DFT results

crystal; symmetry; functional; result
ScAl3N4; Cm; r²SCAN shifted to the HSE06 gap; "onset of direct absorption at 1 per μm 5.17 eV; calculated onset above band gap 0.14 eV; onset of direct absorption at 10 per μm 5.51 eV; direct absorption at 589 nm 0.00 per μm; efficiency of an ideal solar cell 0.5 μm thick by direct absorption 0.0 %"
Ni5AgGa4; P4/mmm; r²SCAN; "electrons per atom (filled shells, Ni 3d) 8.9; band centre from the Fermi level (filled shells, Ni 3d) -2.00 eV; electrons per atom (filled shells, Ag 4d) 9.8; band centre from the Fermi level (filled shells, Ag 4d) -4.88 eV; electrons per atom (filled shells, Ga 4s) 1.1; band centre from the Fermi level (filled shells, Ga 4s) -7.80 eV"
AuGe3Te4; Amm2; r²SCAN+rVV10; "mean Bader basin volume (Au) 23.2 Å³; mean Bader basin volume (Ge) 19.6 Å³; mean Bader basin volume (Te) 29.7 Å³"
C10H12N6O4S2; P-1; r²SCAN+rVV10; "electron mass (at 2° from a) 1.9 m_e; electron mass (at 4° from [01−1]) 5.9 m_e; electron mass (at 16° from [011]) 50 m_e"
Ba4Sr3Zn; P4/mmm; r²SCAN; "elastic constant (C11) 28.8 GPa; elastic constant (C12) 0.4 GPa; elastic constant (C13) 7.0 GPa; elastic constant (C33) 23.2 GPa; elastic constant (C44) 9.6 GPa; elastic constant (C66) 1.9 GPa"
KSc5Po8; C2/m; r²SCAN+rVV10; "mean Bader charge (K) 0.85 e; mean Bader charge (Sc) 1.62 e; mean Bader charge (Po) -1.12 e"
V4GaSnC2; P-6m2; r²SCAN; "electrons per atom (filled shells, V 3d) 3.9; band centre from the Fermi level (filled shells, V 3d) -2.60 eV; electrons per atom (filled shells, Ga 4s) 1.2; band centre from the Fermi level (filled shells, Ga 4s) -6.48 eV; electrons per atom (filled shells, Ga 4p) 2.3; band centre from the Fermi level (filled shells, Ga 4p) -3.26 eV"
SrYCuTe2Se; Cmcm; r²SCAN+rVV10 shifted to the HSE06 gap; "refractive index at long wavelengths 2.81; electronic permittivity 7.91; refractive index at 589 nm 3.20; birefringence at long wavelengths 0.048; birefringence at 589 nm 0.139; onset of direct absorption at 1 per μm 1.81 eV"
Hf3Ni2Cu4; P-62m; r²SCAN; "plasma frequency 3.84 eV; rms Fermi velocity 4.11 ×10⁵ m/s; resistivity times mean free path 14.3 ×10⁻¹⁶ Ω m²; lowest plasma frequency 2.78 eV; highest plasma frequency 5.38 eV; resistivity times mean free path along best axis 8.20 ×10⁻¹⁶ Ω m²"
Mg3Al14O24; Cm; r²SCAN; "shear modulus 111 GPa; Young's modulus 281 GPa; Poisson ratio 0.27; density 3.61 g/cm³; hydrostatic bulk modulus 201 GPa; universal anisotropy index 0.90"
Zr6O2N; Pnnm; r²SCAN; "field gradient Vzz (O) -0.93 ×10²¹ V/m²; field gradient's asymmetry (O) 0.14; quadrupole coupling size (O) 0.574 MHz; highest NQR line (O) 0.171 MHz; field gradient Vzz (N) -0.64 ×10²¹ V/m²; field gradient's asymmetry (N) 0.52"
CoRu4Ir; Amm2; r²SCAN; formation energy 0.05 eV per atom